DFT results

[r2SCAN+rVV10//rev-vdW-DF2] NH2NH adsorbed on Mo(110) precovered with 2.3 (Cp) per nm², 1.75 nm² cell (remark: the same calculation in rev-vdW-DF2 missed its lab check on clean surfaces): formation energy w.r.t. NH3(g) + H2(g) = -0.05 eV
[optB88-vdW//rev-vdW-DF2] hydrogen adatom on oxygen-precovered ruthenium (0001) (3.9 × 10¹⁴ O atoms/cm²), slab area 1.02 × 10⁻¹⁴ cm² per cell (remark: the same calculation in rev-vdW-DF2 missed its lab check on clean surfaces): H2(g)-referenced formation energy = -0.28 eV, adsorption energy relative to that on the clean surface (positive = destabilized) = 0.27 eV
[DD-PBE0] N on O's site in amorphous InGaZnO4 of low density (5.53 g/cm³), at an O site originally bonded to Ga at 1.87 Å, In at 2.11 Å, In at 2.24 Å, In at 2.42 Å, Fermi level at the conduction band minimum, against ½N2 and ½O2 (remark: a learned potential made the glass; not checked against measurements, and a related check on crystals missed; one site in one model): E_form, charge state -1 = 3.41 eV
[r2SCAN+rVV10//rev-vdW-DF2] Rh(C2H5)Cl2 adsorbed on Rh(111) (remark: the same calculation in rev-vdW-DF2 missed its lab check; the slab's lower magnetic state isn't used): formation energy taking Rh(s), CH4(g), HCl(g) and H2(g) as the reference states = -0.60 eV